With PET-OMAD-S (machine-learned potential), we obtain for Ge9Sn (I-4, #82) a G_Hill of 34.89 GPa, a Young's modulus (Voigt–Reuss–Hill average) of 87.59 GPa, an elastic modulus C11 of 99.25 GPa, an elastic modulus C12 of 36.36 GPa, an elastic modulus C13 of 43.01 GPa and an elastic modulus C33 of 93.33 GPa.
With r2SCAN meta-GGA, we obtain for In2Ga3Al3As8 (P3m1) (-2.4% biaxial strain in the (10-10) plane, other dimensions held) a half-trace of the in-plane stress tensor (compression negative) of -4.554 GPa.